{"compound": "Fe9BeAl17", "space_group": "I4mm", "method": "PBEsol", "mean linear thermal expansion coefficient at room temperature (full QHA, PBEsol) [ppm/K]": 10.7, "proportion of the positive thermal expansion contribution cancelled by negative-Grüneisen phonons at room temperature in PBEsol [%]": 0.00}